PBEsol0 run on CdCl2-type CoCl2 (R-3m), sheet, 4 layers finished: electron affinity χ = 3.84 eV
GGA-PBEsol run on (112̄0)-oriented rhombohedral PbSnSSe surface (R3m, No. 160), thickness t = 4.3 Å finished: electron affinity χ = 3.33 eV
PBEsol+U run on (010)-oriented orthorhombic NaCoF₄ surface (Cmmm, No. 65), thickness t = 10.7 Å finished: electron affinity χ = 6.41 eV
r²SCAN run on SnGeO4 (Cmmm), (010) surface, 13.1 Å film finished: electron affinity χ = 6.36 eV
BLYP run on (001)-oriented baddeleyite-type TaNO surface, thickness t = 10.1 Å finished: electron affinity χ = 4.85 eV
rVV10 run on monoclinic TiSn₂S₄Se₂ (Cm, No. 8), 2D sheet, 2-layer slab (remark: doubtful) finished: electron affinity χ = 6.02 eV
GGA-PBE run on AlIn₃Ga₂Se₆, 2D sheet (remark: doubtful) finished: electron affinity χ = 4.11 eV
HSE run on Mg6SiSn2 (Immm), (001) surface, 21.0 Å film finished: electron affinity χ = 3.68 eV
HSE06@PBE run on (100)-oriented monoclinic GaAlO₃ surface, thickness t = 5.9 Å finished: electron affinity χ = 3.48 eV
GGA-PBEsol run on (001)-oriented tetragonal LiGaO₂ surface (I4₁/amd, No. 141), thickness t = 10.7 Å finished: electron affinity χ = 4.04 eV
GGA-PBE run on In2Al3Sb5 (R3m), (11-20) surface, 9.0 Å film finished: electron affinity χ = 3.92 eV
DFT-LDA run on ZnSe, (101̄0) surface slab, ~10 Å thick, outermost Se replaced by Te finished: electron affinity χ = 4.00 eV